DFT results

Calculations on Ag on Ti's site in tetragonal SrTiO3 [I4/mcm] (net spin 1 μB at charge -2 and 0 μB at charge -3) with HISS + one-dimensional multiphonon theory with HSE06 coupling (remark: depends on the cell's size; may include a distortion of the host itself; such values missed their lab check badly, and real capture can be far faster) yield an electron capture cross section by direct multiphonon emission at 300 K for the defect in charge state -2 of 8.1e-16 cm².
Calculations on an arsenic–vacancy defect pair (As_Si–V_Si) in 4H-SiC (on the quasi-cubic site of Si and the quasi-cubic site of Si, net spin 2 μB at charge -1 and 1 μB at charge -2) with r2SCAN + one-dimensional multiphonon theory with HSE06 coupling (remark: the spin is unsure; from an extrapolated curve; such values missed their lab check badly, and real capture can be far faster) yield an electron capture cross section by direct multiphonon emission at 300 K for the defect in charge state -1 of 3.1e-20 cm².
Calculations on a titanium–nitrogen defect pair (Ti_Hf–Nᵢ) in monoclinic HfO₂ [#14] (net spin 1 μB at charge -2 and 0 μB at charge -3, in a metastable form at charge -2) with HSE06 + one-dimensional multiphonon theory (remark: one charge is never the lowest (negative U); the same atoms are lower as another defect; the host also self-traps holes; from an extrapolated curve; other routes probably dominate; such values missed their lab check badly, and real capture can be far faster) yield a σ_p(T = 300 K) for direct multiphonon capture of a hole at a defect of charge -3 of 3.1e-16 cm², a σ_p(T = 150 K) for direct multiphonon capture of a hole at a defect of charge -3 of 1.3e-16 cm², a σ_p(T = 450 K) for direct multiphonon capture of a hole at a defect of charge -3 of 6.9e-16 cm², a hole trapping coefficient at 300 K via direct multiphonon emission, trap charge state -3 prior to capture of 2.1e-09 cm³/s and an apparent activation energy E_σ for hole capture at charge -3, from the cross-section near 300 K of 0.05 eV.
With HSE06 + one-dimensional multiphonon theory, we obtain for cadmium at the germanium position (Cd_Ge) in argutite (GeO₂) (net spin 2 μB at charge 0 and 1 μB at charge -1) (remark: from an extrapolated curve; other routes probably dominate; such values missed their lab check badly, and real capture can be far faster) a σ_p(T = 300 K) for direct multiphonon capture of a hole at a defect of charge -1 of 1.5e-21 cm², a σ_p(T = 150 K) for direct multiphonon capture of a hole at a defect of charge -1 of 3.2e-21 cm², a σ_p(T = 450 K) for direct multiphonon capture of a hole at a defect of charge -1 of 9.6e-22 cm², a hole trapping coefficient at 300 K via direct multiphonon emission, trap charge state -1 prior to capture of 1.6e-14 cm³/s and an apparent activation energy E_σ for hole capture at charge -1, from the cross-section near 300 K of -0.03 eV.
With r2SCAN + one-dimensional multiphonon theory with HSE06 coupling, we obtain for carbon at the oxygen position (C_O) in hafnium zirconium oxide (HfZrO₄) [#7] (on the O site with 2 Hf + 2 Zr neighbours at a mean 2.19 Å, and after taking an electron on the O site with 2 Hf + 2 Zr neighbours at a mean 2.19 Å, net spin 0 μB at charge +4 and 1 μB at charge +3, in a metastable form at charge +3) (remark: it has rearranged away from the named sites; the carrier changes its orbital on the way; from an extrapolated curve; near or past the s-wave limit, so it only shows fast capture; such values missed their lab check badly, and real capture can be far faster) an electron capture cross section by direct multiphonon emission at 300 K for the defect in charge state +4 of 1.5e-12 cm².
Calculations on a magnesium–hydrogen defect pair (Mg_Si–Hᵢ) in β-Si₃N₄ (net spin 1 μB at charge 0 and 0 μB at charge -1, in a metastable form at charge -1) with DD-r2SCAN + one-dimensional multiphonon theory with HSE06 coupling (remark: from an extrapolated curve; near or past the s-wave limit, so it only shows fast capture; such values missed their lab check badly, and real capture can be far faster) yield a σ_p(T = 300 K) for direct multiphonon capture of a hole at a defect of charge -1 of 2.5e-14 cm².
Calculations on vanadium at the yttrium position in cubic Y₂O₃ [#206] (on the Y site with 6 O neighbours at a mean 2.28 Å, net spin 2 μB at charge 0 and 3 μB at charge -1) with HSE06 + one-dimensional multiphonon theory (remark: such values missed their lab check badly, and real capture can be far faster) yield an electron capture cross section by direct multiphonon emission at 300 K for the defect in charge state 0 of 2.2e-15 cm², an electron capture cross section by direct multiphonon emission at 150 K for the defect in charge state 0 of 3e-15 cm², an electron capture cross section by direct multiphonon emission at 450 K for the defect in charge state 0 of 1.9e-15 cm², a direct multiphonon electron capture coefficient at 300 K for the defect in charge state 0 of 3.6e-08 cm³/s and an E_a of the electron capture cross section around 300 K, defect initially in charge state 0 of -0.01 eV.
With r2SCAN + one-dimensional multiphonon theory with HSE06 coupling, we obtain for iron at the titanium position (Fe_Ti) in rutile TiO₂ (net spin 5 μB at charge -1 and 4 μB at charge -2) (remark: depends on the cell's size; the host also self-traps holes; other routes probably dominate; depends on where the coupling is taken; such values missed their lab check badly, and real capture can be far faster) a σ_p(T = 300 K) for direct multiphonon capture of a hole at a defect of charge -2 of 1.1e-23 cm².
With HSE06 + one-dimensional multiphonon theory, we obtain for a phosphorus–tin defect pair (P_Si–Sn_Si) in low quartz (SiO₂) (net spin 1 μB at charge 0 and 0 μB at charge -1, in a metastable form at charge -1) (remark: such values missed their lab check badly, and real capture can be far faster) an electron capture cross section by direct multiphonon emission at 300 K for the defect in charge state 0 of 8.2e-16 cm², an electron capture cross section by direct multiphonon emission at 150 K for the defect in charge state 0 of 5e-16 cm², an electron capture cross section by direct multiphonon emission at 450 K for the defect in charge state 0 of 1.4e-15 cm², a direct multiphonon electron capture coefficient at 300 K for the defect in charge state 0 of 1.4e-08 cm³/s and an E_a of the electron capture cross section around 300 K, defect initially in charge state 0 of 0.03 eV.
Calculations on Sn on Al's site in rhombohedral LaAlO3 [R-3c] (net spin 1 μB at charge 0 and 0 μB at charge -1) with HISS + one-dimensional multiphonon theory with HSE06 coupling (remark: one charge is never the lowest (negative U); such values missed their lab check badly, and real capture can be far faster) yield an electron capture cross section by direct multiphonon emission at 300 K for the defect in charge state 0 of 5.2e-16 cm².
With DD-r2SCAN + one-dimensional multiphonon theory with HSE06 coupling, we obtain for Ga on Zn's site next to W on In's site in InGaZnO4 [P2/m] (with its cations ordered, on the In site with 6 O neighbours at a mean 2.19 Å, net spin 1 μB at charge +3 and 2 μB at charge +2) (remark: the pair isn't bound at some charges; the carrier changes its orbital on the way; from an extrapolated curve; near or past the s-wave limit, so it only shows fast capture; such values missed their lab check badly, and real capture can be far faster) an electron capture cross section by direct multiphonon emission at 300 K for the defect in charge state +3 of 3.8e-13 cm².
With HSE06 + one-dimensional multiphonon theory, we obtain for technetium at the zirconium position (Tc_Zr) in monoclinic ZrO₂ [#14] (net spin 2 μB at charge +1 and 3 μB at charge 0) (remark: the host also self-traps holes; from an extrapolated curve; depends on where the coupling is taken; such values missed their lab check badly, and real capture can be far faster) a σ_p(T = 300 K) for direct multiphonon capture of a hole at a defect of charge 0 of 7.9e-17 cm², a σ_p(T = 150 K) for direct multiphonon capture of a hole at a defect of charge 0 of 5.5e-17 cm², a σ_p(T = 450 K) for direct multiphonon capture of a hole at a defect of charge 0 of 1.2e-16 cm², a hole trapping coefficient at 300 K via direct multiphonon emission, trap charge state 0 prior to capture of 5.1e-10 cm³/s and an apparent activation energy E_σ for hole capture at charge 0, from the cross-section near 300 K of 0.02 eV.
With DD-r2SCAN + one-dimensional multiphonon theory with HSE06 coupling, we obtain for an iron–hydrogen defect pair (Fe_Ga–Hᵢ) in beta-Ga₂O₃ [#12] (on the Ga site with 6 O neighbours at a mean 2.00 Å, net spin 5 μB at charge +1 and 4 μB at charge 0, in a metastable form at charge +1) (remark: other routes probably dominate; such values missed their lab check badly, and real capture can be far faster) an electron capture cross section by direct multiphonon emission at 300 K for the defect in charge state +1 of 1.5e-17 cm².
Calculations on germanium at the hafnium position (Ge_Hf) in hafnon (HfSiO₄) (net spin 1 μB at charge +1 and 0 μB at charge 0) with r2SCAN + one-dimensional multiphonon theory with HSE06 coupling (remark: one charge would lose its carrier to a band; from an extrapolated curve; other routes probably dominate; such values missed their lab check badly, and real capture can be far faster) yield a σ_p(T = 300 K) for direct multiphonon capture of a hole at a defect of charge 0 of 7.8e-21 cm².
With DD-r2SCAN + one-dimensional multiphonon theory with HSE06 coupling, we obtain for a zinc–silicon defect pair (Zn_Si–Siᵢ) in diamond cubic Si [#227] (net spin 0 μB at charge +2 and 1 μB at charge +1) (remark: it has rearranged away from the named sites; other routes probably dominate; such values missed their lab check badly, and real capture can be far faster) a σ_p(T = 300 K) for direct multiphonon capture of a hole at a defect of charge +1 of 7.7e-24 cm².
Calculations on Ga on As's site next to a vacancy of As in zinc-blende GaAs [F-43m] (net spin 1 μB at charge -2 and 0 μB at charge -3, in a metastable form at charge -2) with DD-r2SCAN + one-dimensional multiphonon theory with HSE06 coupling (remark: one charge is never the lowest (negative U); the same atoms are lower as another defect; such values missed their lab check badly, and real capture can be far faster) yield an electron capture cross section by direct multiphonon emission at 300 K for the defect in charge state -2 of 3.5e-19 cm².